DFT results

LiF [Fm-3m], (001) surface, 13.7 Å film; MS2; ionization energy 7.88 eV; vs experiment: LiF (Fm-3m): ionisation energy 12 eV (approximate value, top of F 2p valence band)
CdI2-type H₂ZnO₂, 2D slab, number of layers: 2; r2SCAN+D3(BJ); cleaving energy 0.66 J/m²
TiGeSi (001) [#15], 10.8 Å thick film; GGA-PBEsol; surface formation energy 1.91 J/m²
zinc silicate phase II, neutral Zn-on-Si antisite defect, pure-element reservoirs, 28-atom supercell; GGA-PBE; defect formation energy 8.27 eV
NbNiSi [F-43m], Ti substituting for Nb, 1 in 8; GGA-PBEsol (remark: doubtful); electronic DOS in a window of about ±0.4 eV centered on the Fermi energy 0.740 states/eV per atom
Si₅C₃ [#215]; PET-OMat-S (machine-learned potential); heat of formation 0.14 eV/atom
aluminum tantalate (100) [#12], 11.6 Å thick film; GGA-PBEsol; conduction band minimum below the vacuum level 3.79 eV
ordered Ge₂.₅Si₀.₅N₄ [#6]; HSE; computed widest band gap in the vicinity of the Fermi level 4.129 eV; computed ε(lowest unoccupied) − ε(highest occupied) 4.129 eV
rock-salt CsH [Fm-3m]; PBE+D3; computed band gap E_g 2.30 eV; vs experiment: band gap 4.4 eV (at zero pressure)
Hf4CN [Cmmm]; SevenNet-l3i5 (machine-learned potential); cell volume per atom 15.9 Å³ per atom
ordered Sn₀.₂₅Ge₀.₂₅Si₀.₅O₂ [#6]; GGA-PBE; CBM effective mass 0.34 m_0
TaWSe₄ [#187], Cl at the Se position (next to 3 W), +0.5% biaxial strain in the (0001) plane, 1/16 doping; SevenNet-l3i5 (machine-learned potential) (remark: doubtful: it includes the strain energy of another functional's geometry); ΔE_sub 0.31 eV
ordered In₀.₅Ga₀.₅Bi, (001)-cut slab, around 15 Å in thickness; r²SCAN; computed band gap E_g 0.00 eV
tetragonal barium peroxide (001), 3.4 Å thick film; GGA-PBEsol; ionization energy 4.21 eV
SnGe₂SeTe₂ [#156]; DFT-LDA; heat of formation -0.15 eV/atom
ordered Al₀.₅Ga₀.₅N (112̄0) [#156], 7.9 Å thick film; GGA-PBE; computed band gap E_g 2.22 eV